First-principles data

Crystal	Symmetry	Theory	Calculated density [g/cm3]	Energy relative to competing phases [meV/atom]
Ag2PtCl6	P-31m, trigonal	r2SCAN+D4	5.24	29